Computed values

Task: estimate the DD-PBE0 on HSE06 geometries result for the La–F complex (La_Hf–F_O) in ordered Hf0.5Zr0.5O2 in Pc (polar orthorhombic phase, Hf and Zr in alternate (001) planes, charge +1, spin 1/2, on the O site with 1 Hf and 2 Zr at a mean 2.11 Å, about C1 symmetry, nucleus: La with 7 O at 2.29 to 2.98 Å and 1 F at 2.45 Å, part of the defect, 2.32 Å from the atom with the most spin) (remark: a lower, rearranged state exists).
Answer: atomic spin population (Voronoi partitioning) 0.032 electrons

Q: What does r2SCAN+rVV10 give for S-doped wurtzite ZnO (8.33% anion substitution) (single-domain configuration, supercell of Zn48O44S4, σ_ij = 0 for all components)?
A: The frozen-ion piezoelectric constant e33 is -0.66 C m⁻², the piezoelectric tensor component e33, internal-displacement contribution is 1.91 C m⁻² and the frozen-ion elastic constant C33 is 301 GPa.

Task: estimate the r2SCAN + harmonic transition-state theory result for a threefold-coordinated Ga atom with one dangling bond and three As neighbours, near the interface between Al2O3 and In0.5Ga0.5As(110) (1.2 Å into the In0.5Ga0.5As from interface 1, the upper (110) face of In0.5Ga0.5As against Al2O3, total charge 0, reaction: Ga-H + H2O → Ga-OH + H2) (remark: one path at one site in one model; only H's modes are counted; no tunnelling; not checked against measurements).
Answer: ratio of forward rate constants for H and D, k_f(H)/k_f(D), at 125 °C 2.2 and ratio of forward rate constants for H and D, k_f(H)/k_f(D), at 400 °C 1.8

Task: estimate the rev-vdW-DF2 result for an ordered monolayer of the amine C8H19N (R-NH2 → RNH2*, R = octyl) on clean Rh(111) single-crystal surface (4.6 molecules per square nanometre, with 2 in the computational cell) (remark: this kind of calculation missed its lab check).
Answer: ML thickness (top atom of uncoated substrate to top atom of film, leaving out H) 10.2 Å

Q: What does B3LYP-D4/C-PCM give for the second intermediate in the aqueous cleavage of the Si-As bond of SiF3-AsH2 (a cluster model of arsenic-doped silicon) by F⁻ (3 further explicit waters, etchant at 1 mol/L, associative path; at this point: adduct)?
A: The distance between the central Si and the leaving As is 2.467 Å, the new Si–O bond length is 1.977 Å and the entering group–reaction centre–leaving group bond angle is 91 deg.

Task: estimate the RPBE result for Bi at the Σ5 (001) twist grain boundary in fcc Cu (one solute atom per 0.64 nm²) (remark: only its sign in r2SCAN was checked against measurements).
Answer: Δ(2γ_int) per solute atom in the Rice-Wang model, solute at its most stable site on either fracture surface (negative = embrittling) -1.41 eV

Q: What does r2SCAN on HSE06 geometries give for the Ge–Fe complex (Ge_Ga–Fe_Ga) in β-gallium oxide (charge 0, spin 2, on the Ga site with 4 O at a mean 1.84 Å and the Ga site with 6 O at a mean 2.00 Å, about C1 symmetry, nucleus: Fe with 6 O at 2.00 to 2.20 Å, part of the defect and with the most spin) (remark: transition-metal guests' couplings missed their lab check; the orbital term is left out, and may be large)?
A: The ⁵⁷Fe isotropic HFC constant is -18.1 MHz and the iron-57 axial hyperfine constant (A∥ − A_iso)/2 is 5.21 MHz.

Q: What does r2SCAN+rVV10//rev-vdW-DF2 give for AlHF2* → AlF2* + H* on the Al-terminated Ni2Al3(10-11) surface (remark: this method puts whole depositions too far uphill)?
A: The reaction energy at infinite separation of the adsorbed species is 0.36 eV.

Task: estimate the result of a mean-field microkinetic model on rev-vdW-DF2 (worse than guessing on published processes) for the Mo(N(CH3)2)4/H2O thermal ALD process for Mo on Mo(111) (doses: 10 Pa for 2 s then 100 Pa for 10 s, with 5 s purges) (remark: this model missed its lab check; the model has no sink for the precursor's carbon, so any that stays limits growth; saturation is unsure, as dense layers rebuild the surface; no growth of Mo, with solid MoO2 favoured; that may be false, as this functional puts deposition too far uphill).
Answer: net growth per cycle of molybdenum at a deposition temperature of 200 °C 0.11 atoms/nm²

Task: estimate the r2SCAN+rVV10 result for GaMe3 adsorbed on GaN(10-10), with one F on each top Ga and one H on each top N (intact molecule, surface coverage 1.01 nm^-2) (remark: at best metastable, as a reacted form is lower in r2SCAN+rVV10).
Answer: q_ads (Bader, net) 0.04 e and E_vac(after adsorption) − E_vac(before adsorption) -0.04 eV

Task: estimate the rev-vdW-DF2 result for a 5-atom Re nanocluster on the CH3-capped Si(111) surface, one CH3 per top Si atom (most stable cluster geometry obtained, surface reaction not included) (remark: the same calculation in r2SCAN+rVV10 missed its lab check; may include a change of the surface itself; rests on an intact structure that is metastable against reacting with the surface).
Answer: E_(N−1) + E_1 − E_N (adsorbed clusters and isolated adatom) 4.97 eV

Q: What does a mean-field microkinetic model on optB88-vdW//rev-vdW-DF2 (worse than guessing on published processes) give for thermal ALD of Ir on Ir(100) from Ir(CH2CHCHCH2)Cp, then HCOOH (doses: 10 Pa for 2 s then 100 Pa for 10 s, with 5 s purges) (remark: this model missed its lab check; the model has no sink for the precursor's carbon, so any that stays limits growth; self-limited growth, with solid C favoured)?
A: The net growth per cycle of iridium at a deposition temperature of 400 °C is 1.6 atoms/nm².

Q: What does PBEsol give for zinc blende AlN with Ga on 8.33% of the cation sites and La on 8.33% of the cation sites (stress-free, one quasi-random Al40Ga4La4N48 cell) (remark: not checked against measurements)?
A: The a-axis lattice constant is 4.480 Å.

Task: estimate the LC-ωPBE-D3(BJ)/SMD//B3LYP-D4 result for H3O⁺-assisted cleavage of the In–O bond by HF in water for the In(OH)F(H2O)-OIn(OH)2(H2O) cluster model of In2O3 (via initial addition of the incoming ligand to the metal, 1 M etchant as a preformed complex, 3 added explicit waters) (remark: this method missed its lab check; the change with temperature is unreliable; a structure keeps a stray imaginary mode; the metal has fewer neighbors than in many solids, so may react far more easily than its film; the metal may hold too few waters; ωB97M-V's barriers on metals are below measured ones; forms with a further bridge, which can be much lower, were left out).
Answer: log10 of the per-bond transition state theory rate in s⁻¹ at 80 °C with 1 M preformed etchant complex 5.2

Q: What does r2SCAN give for Co substituting for Si (Co_Si) in zircon (ZrSiO4) (remark: this charge state isn't settled)?
A: The shortest Co–O bond length, q = +2 is 1.66 Å, the displacement of Co from the lattice site in charge state +2 is 0.00 Å, the shortest Co–O bond length, q = +1 is 1.69 Å, the displacement of Co from the lattice site in charge state +1 is 0.00 Å, the shortest Co–O bond length, q = 0 is 1.75 Å and the displacement of Co from the lattice site in charge state 0 is 0.00 Å.

Q: What does r2SCAN give for the Si_Ru-O_i pair in ruthenium in P63/mmc (96-site supercell, pair separation 2.94 Å, 3 common host neighbors, O coordinated by 4 Ru) (remark: not checked against measurements)?
A: The binding energy E_b (positive values indicate an attractive interaction) is -0.218 eV.

Q: What does r2SCAN give for interstitial H near the interface of amorphous HfO2 on amorphous Al2O3 (2.7 Å into the amorphous HfO2 from interface 1, bonded to 1 O at charge +1, bonded to 2 Hf at charge -1, Fermi level at the VBM of amorphous HfO2, against H2 molecules) (remark: one site in one model; the H stays a proton, with its electrons on the stack's own atoms; not checked against measurements)?
A: The formation energy for a defect charge of 0 is 1.76 eV.

Q: What does BEEF-vdW on rev-vdW-DF2 geometries give for an ordered monolayer of the sulfonic acid C6H6O3S (R-SO3H → RSO3* + ½ H2, R = phenyl) on clean Ag(111) single-crystal surface (3.47 molecules per square nanometre, with 1 in the computational cell) (remark: this kind of calculation missed its lab check; such changes were mostly too negative)?
A: The change in work function after coating (Δφ) is -0.90 eV.

Task: estimate the r2SCAN+rVV10 result for monoclinic P21/c ZrO2 co-doped with Mg (6.25%) and W (6.25%) on the cation sublattice (fully relaxed Zr28Mg2W2O64 supercell, one special quasi-random structure) (remark: not checked against measurements).
Answer: smallest pseudocubic lattice constant 5.109 Å, intermediate pseudocubic lattice parameter 5.203 Å and long-axis lattice parameter of the pseudocubic cell 5.274 Å

Task: estimate the r2SCAN result for the Ti–Hf complex (Ti_Zr–Hf_Zr) in monoclinic zirconia (in the q = 0 charge state).
Answer: Bader effective charge of an individual Zr atom at a distance of 4.5 Å from the defect center 2.66 e, Bader effective charge of an individual Zr atom at a distance of 4.6 Å from the defect center 2.66 e and Bader effective charge of an individual O atom at a distance of 6.0 Å from the defect center -1.36 e

Task: estimate the r2SCAN+rVV10 result for initially bare 4H-SiC(11-20), after adsorbing 1.9 H per nm² (1.07 nm² cell) (remark: this method missed its lab check on level shifts).
Answer: energy of the highest occupied electronic state in the slab's upper half, with the vacuum level at zero -5.48 eV and vacuum-referenced CBM projected on the upper half of the slab -4.44 eV

Task: estimate the r2SCAN result for an O atom (bonded to 2 In and 1 Ga; to 2 In, 1 Ga and 1 Zn without the defect; 3.72 Å from the defect) at interstitial H (charge -1; as a hydroxyl; nearest metals In at 2.6 Å, Ga at 2.8 Å, In at 2.9 Å, Ga at 3.0 Å and In at 3.1 Å) in amorphous In-Ga-Zn oxide (In:Ga:Zn = 2:3:1) (remark: such values missed their lab check; a learned potential made the glass; metals trap two of the electrons, and in HSE06 such forms are almost never as stable as charge +1; includes a lasting rearrangement of the glass).
Answer: C_Q(¹⁷O) 5.51 MHz and electric-field-gradient (EFG) asymmetry η 0.30

Q: What does r2SCAN+rVV10 give for the band of the rock of CH3 bonded to Si (the higher in wavenumber of 2 such; 2 modes per cell) at the reacting site after the step SiMe2(NMe2)2 → SiMe2(NMe2)* + NMe2* on clean α-Al2O3(0001) surface (slab model with a cell area of 1.4 nm²) (remark: such values missed their lab check in r2SCAN+rVV10; other bonds also changed, which the equation doesn't show; the product may have lower forms)?
A: The mean harmonic wavenumber weighted by IR intensity is 866 1/cm.

Task: estimate the RPBE on r2SCAN geometries result for Ir diffusion via vacancies in intermetallic OsAl in Pm-3m (on the Al sublattice, in a pair with one Al vacancy) (remark: not checked against measurements; in the lowest pair an atom of Os has filled the Al vacancy and left its own site empty).
Answer: solute–vacancy binding enthalpy at 0 K (positive when the pair is bound) 1.13 eV